Simulation summary

## amorphous InGaZnO4 (a-InGaZnO4), O atom (bonded to 2 Ga and 1 Zn; to 1 In, 2 Ga and 2 Zn without the defect; 2.36 Å from the defect) at an O vacancy holding one H (charge +1; as H on metal; the missing O was bonded to 1 In and 3 Ga; nearest metals Ga at 2.0 Å, Ga at 2.3 Å, Ga at 2.4 Å, In at 2.5 Å and Ga at 3.7 Å)
LAK on r²SCAN geometries results
remark: such values missed their lab check; a learned potential made the glass
¹⁷O QCC (C_Q): 4.17 MHz